Within DFT-r2SCAN, Sr3SnF2 [Cmcm] (at 1 GPa) is found to have an onset of strong absorption (10 per μm) of 1.623 eV, a reflectance at 589 nm of 43.57 %, a refractive index at 589 nm of 2.995, an extinction coefficient at 589 nm of 2.295, a refractive index at 193 nm of 0.928 and an extinction coefficient at 193 nm of 1.009.

Within DFT-PBEsol, Rb2Ag2ZrSe4 [C222] (at 1 GPa) is found to have an onset of strong absorption (10 per μm) of 2.542 eV, a reflectance at 589 nm of 25.71 %, a refractive index at 589 nm of 3.051, an extinction coefficient at 589 nm of 0.132, a refractive index at 193 nm of 2.088 and an extinction coefficient at 193 nm of 1.470.

Within DFT-HSE06, Pb2Cd2S3Se [Pmm2] is found to have an onset of strong absorption (10 per μm) of 2.811 eV, a reflectance at 589 nm of 22.02 %, a refractive index at 589 nm of 2.768, an extinction coefficient at 589 nm of 0.035, a refractive index at 193 nm of 1.781 and an extinction coefficient at 193 nm of 1.932.

Within DFT-PBEsol, As1 P1 Sr2 Zn1 [Cmc21] (at 4 GPa) is found to have an onset of strong absorption (10 per μm) of 1.841 eV, a reflectance at 589 nm of 40.02 %, a refractive index at 589 nm of 4.282, an extinction coefficient at 589 nm of 0.810, a refractive index at 193 nm of 1.288 and an extinction coefficient at 193 nm of 1.908.

Within GW (G₀W₀@PBEsol), Ag6Si2O7 [P2/c] (+3% uniaxial strain along [010]) is found to have an onset of strong absorption (10 per μm) of 2.631 eV, a reflectance at 589 nm of 17.52 %, a refractive index at 589 nm of 2.433, an extinction coefficient at 589 nm of 0.121, a refractive index at 193 nm of 2.031 and an extinction coefficient at 193 nm of 0.840.

Sn3Cl2Br4 [P-3m1] was studied in DFT (LDA), where its onset of strong absorption (10 per μm) equals 2.928 eV, its reflectance at 589 nm equals 22.36 %, its refractive index at 589 nm equals 2.793, its extinction coefficient at 589 nm equals 0.042, its refractive index at 193 nm equals 0.842 and its extinction coefficient at 193 nm equals 1.805.

Within DD-r2SCANH, Ca1 Cl6 Cs1 Sb1 [P312] (under biaxial strain of +0.5% in the (0001) plane) is found to have an onset of strong absorption (10 per μm) of 5.990 eV, a reflectance at 589 nm of 6.450 %, a refractive index at 589 nm of 1.681, an extinction coefficient at 589 nm of 0.000, a refractive index at 193 nm of 1.771 and an extinction coefficient at 193 nm of 1.997.

Ca1 H2 [P42/mnm] was studied in DFT (LDA), where its onset of strong absorption (10 per μm) equals 3.503 eV, its reflectance at 589 nm equals 12.75 %, its refractive index at 589 nm equals 2.111, its extinction coefficient at 589 nm equals 0.000, its refractive index at 193 nm equals 1.599 and its extinction coefficient at 193 nm equals 0.938.

B1 O5 P1 Pb1 [P3121] (under biaxial strain of +2.4% in the (10-10) plane) was studied in DFT-PBEsol, where its onset of strong absorption (10 per μm) equals 4.768 eV, its reflectance at 589 nm equals 11.11 %, its refractive index at 589 nm equals 2.000, its extinction coefficient at 589 nm equals 0.000, its refractive index at 193 nm equals 2.531 and its extinction coefficient at 193 nm equals 1.136.

Mo1 O12 W3 [I4mm] was studied in GW (G₀W₀@r2SCAN), where its onset of strong absorption (10 per μm) equals 2.293 eV, its reflectance at 589 nm equals 24.61 %, its refractive index at 589 nm equals 2.966, its refractive index at 193 nm equals 1.192 and its extinction coefficient at 193 nm equals 1.211.

C5 Sn4 Ti1 [P3m1] was studied in DFT-HSE06, where its onset of strong absorption (10 per μm) equals 2.888 eV, its reflectance at 589 nm equals 28.71 %, its refractive index at 589 nm equals 3.309, its extinction coefficient at 589 nm equals 0.000, its refractive index at 193 nm equals 2.458 and its extinction coefficient at 193 nm equals 2.329.

chalcopyrite-type CuPN2 (-0.8% strain applied along the [001] axis) was studied in DFT-HSE06, where its onset of strong absorption (10 per μm) equals 4.833 eV, its reflectance at 589 nm equals 14.68 %, its refractive index at 589 nm equals 2.242, its extinction coefficient at 589 nm equals 0.000, its refractive index at 193 nm equals 2.581 and its extinction coefficient at 193 nm equals 0.759.

Within DFT-HSE06, epsilon-Bi2O3 [Pccn] (+2% uniaxial strain along [100], other dimensions held) is found to have an onset of strong absorption (10 per μm) of 4.123 eV, a reflectance at 589 nm of 15.55 %, a refractive index at 589 nm of 2.302, an extinction coefficient at 589 nm of 0.000, a refractive index at 193 nm of 2.440 and an extinction coefficient at 193 nm of 1.540. In experiments on unstrained Bi2O3 (cubic), the refractive index is 2.42 (at 589 nm).

Mg2Ta2O7 [C2/m] was studied in DD-r2SCANH, where its onset of strong absorption (10 per μm) equals 7.427 eV, its reflectance at 589 nm equals 7.693 %, its refractive index at 589 nm equals 1.768, its extinction coefficient at 589 nm equals 0.000, its refractive index at 193 nm equals 2.047 and its extinction coefficient at 193 nm equals 0.000.

Li3N [Pm-3m] was studied in WC, where its onset of strong absorption (10 per μm) equals 2.335 eV, its reflectance at 589 nm equals 24.17 %, its refractive index at 589 nm equals 2.880, its extinction coefficient at 589 nm equals 0.372, its refractive index at 193 nm equals 0.583 and its extinction coefficient at 193 nm equals 0.947. Measurements on Li3N (P6/mmm) find a refractive index of 2.12 (at 589 nm).

Within LAK, Bi4 O12 Ti3 [I4/mmm] is found to have an onset of strong absorption (10 per μm) of 3.714 eV, a reflectance at 589 nm of 21.07 %, a refractive index at 589 nm of 2.697, an extinction coefficient at 589 nm of 0.000, a refractive index at 193 nm of 2.600 and an extinction coefficient at 193 nm of 1.886. When Bi4 O12 Ti3 (phase not stated) is measured, the refractive index is 2.59 (single crystal).